DFT results

- NbSI2, sheet: AM05 (remark: doubtful) hole conductivity effective mass (directional harmonic mean) 4.502 m_0
- ordered Al$_{0.5}$In$_{0.5}$GaO$_3$ (space group R3): GGA-PBEsol hole conductivity effective mass (directional harmonic mean) 1.644 m_0
- Cd2HgZnS4 (space group P3m1): PBE+D3(BJ) hole conductivity effective mass (directional harmonic mean) 0.266 m_0
- Ti$_2$HfPb$_3$O$_9$ (space group Cmmm), under an applied pressure of 8 GPa: r²SCAN hole conductivity effective mass (directional harmonic mean) 0.460 m_0
- PbBaSi$_2$O$_6$ (space group Amm2): GGA-PBEsol (remark: doubtful) hole conductivity effective mass (directional harmonic mean) 1.077 m_0
- sodium thioarsenate (space group P-43m): WC (remark: doubtful) hole conductivity effective mass (directional harmonic mean) 4.356 m_0
- Bi$_2$Ba$_2$Se$_5$ (space group P-3m1): r²SCAN+rVV10 hole conductivity effective mass (directional harmonic mean) 0.506 m_0
- cubic cesium germanium bromide: r²SCAN hole conductivity effective mass (directional harmonic mean) 0.061 m_0, shear modulus (VRH average) 15.06 GPa, isotropic Young's modulus in the Voigt–Reuss–Hill (VRH) scheme 37.84 GPa, C$_{11}$ 54.75 GPa, C$_{12}$ 11.51 GPa
- Sb2SeTe2, sheet: MS2 hole conductivity effective mass (directional harmonic mean) 0.304 m_0
- Sn4S2SeTe (space group Pm), +1% biaxial strain in the (100) plane, other dimensions held: GLLB-SC hole conductivity effective mass (directional harmonic mean) 0.477 m_0
- Ba2TiSnO6 (space group P4/mmm), at 3 GPa: r²SCAN (remark: doubtful) hole conductivity effective mass (directional harmonic mean) 1.446 m_0
- ordered Mg$_{0.5}$Zn$_{0.5}$Se (space group R3m): RPBE hole conductivity effective mass (directional harmonic mean) 0.343 m_0
- GaInC$_3$N$_6$ (space group R3c): GGA-PBEsol hole conductivity effective mass (directional harmonic mean) 1.894 m_0
- TiSiC$_2$ (space group R3m): GGA-PBE hole conductivity effective mass (directional harmonic mean) 1.422 m_0, shear modulus (VRH average) 70.81 GPa, isotropic Young's modulus in the Voigt–Reuss–Hill (VRH) scheme 187.8 GPa, C$_{11}$ 340.0 GPa, C$_{12}$ 102.0 GPa
- double perovskite cesium sodium yttrium chloride: GLLB-SC (remark: doubtful) hole conductivity effective mass (directional harmonic mean) 2.127 m_0
- In$_2$SbCl, 2D slab: RPBE (remark: doubtful) hole conductivity effective mass (directional harmonic mean) 2.437 m_0
- GaInCdSe$_4$ (space group I-4), (110) plane strained biaxially by -3%: GGA-PBEsol hole conductivity effective mass (directional harmonic mean) 0.203 m_0, strain energy per atom 12.08 meV atom⁻¹, average of the two in-plane principal stresses (tension taken as positive) -2.480 GPa
- TiScSnLaO$_6$ (space group F-43m), lattice parameters set to LaSnAlTiO$_6$ values: AM05 (remark: doubtful) hole conductivity effective mass (directional harmonic mean) 0.807 m_0
- NbK$_3$O$_8$ (space group I-42m): GGA-PBEsol (remark: doubtful) hole conductivity effective mass (directional harmonic mean) 3.592 m_0
- Sr2BiNbO6 (space group I4/m): TPSS hole conductivity effective mass (directional harmonic mean) 0.433 m_0
- ordered Si$_{0.5}$Ge$_{0.5}$ (space group P3m1), under an applied pressure of 2 GPa: GLLB-SC hole conductivity effective mass (directional harmonic mean) 0.175 m_0
- beta-AlGaO$_3$, biaxially strained by -3% in the (001) plane, cell otherwise fixed: GGA-PBEsol hole conductivity effective mass (directional harmonic mean) 2.352 m_0, strain energy per atom 26.25 meV atom⁻¹, average of the two in-plane principal stresses (tension taken as positive) -14.04 GPa
- ordered Cd$_{0.5}$Zn$_{0.5}$S$_{0.75}$Se$_{0.25}$ (space group R3m): r²SCAN hole conductivity effective mass (directional harmonic mean) 0.435 m_0
- lithium indium telluride (space group I-42d), lattice parameters set to LiGaTe$_2$ values: GGA-PBE hole conductivity effective mass (directional harmonic mean) 0.335 m_0